First-principles data

bare a-Al2O3, reaction Mo(PhEt)2 → Mo(PhEt)* + PhEt (Mo(PhEt)2 = bis(ethylbenzene)molybdenum), 1.11 nm² cell, gas at 10 Pa by transition-state theory on r2SCAN+rVV10 (remark: this method missed its lab check on sticking probabilities; a lower path may exist; from a constrained structure, not a true saddle; one patch of a glass that a learned potential made; with estimated vibrations) → log10 of the reactive sticking coefficient at 250 °C -6.0
bare W(110) surface, reaction Hf(NO3)4 → HfN4O12* (with its ring open) at a full inhibitor layer of aniline (bound by aniline → C6H6N* + ½ H2; 2.7 per nm²), less one molecule per cell,, 1.48 nm² cell, gas at 10 Pa by transition-state theory on rev-vdW-DF2//r2SCAN+rVV10 (remark: not checked against measurements; an upper limit; with estimated vibrations) → log10 of the reactive sticking coefficient at 250 °C 0.0
amorphous HfO2 with 6.7 OH per nm², reaction OH* + Hhfac → hfac* + H2O (Hhfac = hexafluoroacetylacetone (enol)), 1.19 nm² cell, gas at 10 Pa by transition-state theory on rev-vdW-DF2//r2SCAN+rVV10 (remark: this method missed its lab check on sticking probabilities; one patch of a glass that a learned potential made) → log10 of the reactive sticking coefficient at 250 °C -1.2
AlN(0001), with NH2 on three in four of the top Al atoms and NH3 on the rest, carrying the product of Ru(PhEt)(Et-chd) → Ru(PhEt)* + Et-chd, reaction Ru(PhEt)* + H2 → Ru(H2)* + PhEt (with the co-reactant's H-H bond parted), 1.00 nm² cell, gas at 10 Pa by transition-state theory on rev-vdW-DF2//r2SCAN+rVV10 (remark: not checked against measurements; a higher saddle may lie on the way; a lower path may exist; the polar slab has an unscreened field; the precursor's own reaction is doubtful) → log10 of the reactive sticking coefficient at 250 °C -9.5
hydroxylated (0001) face of hexagonal La2O3 at an areal OH density of 10.0 nm⁻², reaction O-H* + MoCl5 → O-MoCl4* + HCl at a full inhibitor layer of aniline (bound by aniline + OH* → C6H6N* + H2O; 3.3 per nm²), less one molecule per cell,, 1.20 nm² cell, gas at 10 Pa by transition-state theory on r2SCAN+rVV10 (remark: not checked against measurements; from a constrained structure, not a true saddle; the slab has a lower form; the surface has many forms, and lower ones may exist; the true top may be higher; with estimated vibrations) → log10 of the reactive sticking coefficient at 400 °C 0.0
a-WO3 surface (4.1 OH nm⁻²) representing the native oxide of tungsten, reaction Ru(PhEt)(Et-chd) → Ru(PhEt)* + Et-chd (Ru(PhEt)(Et-chd) = (1-ethyl-1,4-cyclohexadiene)(ethylbenzene)ruthenium), 1.46 nm² cell, gas at 10 Pa by transition-state theory on r2SCAN+rVV10 (remark: this method missed its lab check on sticking probabilities; a lower path may exist; an upper limit; from a constrained structure, not a true saddle; one patch of a glass that a learned potential made; with estimated vibrations) → log10 of the reactive sticking coefficient at 250 °C -5.0
bare Cu(111), reaction [C6H5N]H* + Cu(hfac)2 → [C6H5N]Cu(hfac)* + Hhfac (Cu(hfac)2 = bis(hexafluoroacetylacetonato)copper) at a full inhibitor layer of aniline (bound by aniline → C6H6N* + ½ H2; 5.4 per nm²), 1.48 nm² cell, gas at 10 Pa by transition-state theory on optB88-vdW//r2SCAN+rVV10 (remark: not checked against measurements; a lower path may exist; from a constrained structure, not a true saddle; with estimated vibrations) → log10 of the reactive sticking coefficient at 250 °C -52.8
bare TiN(100), reaction MoO2(acac)2 → C10H13MoO6* + H* (by C-H scission, on the surface's metal atoms; MoO2(acac)2 = bis(acetylacetonato)dioxomolybdenum) at a full inhibitor layer of butanethiol (bound by BuSH → C4H9S* + ½ H2; 5.6 per nm²), 1.78 nm² cell, gas at 10 Pa by transition-state theory on r2SCAN+rVV10 (remark: not checked against measurements; from a constrained structure, not a true saddle; the reference layer relaxed to a lower form; with estimated vibrations) → log10 of the reactive sticking coefficient at 250 °C -42.5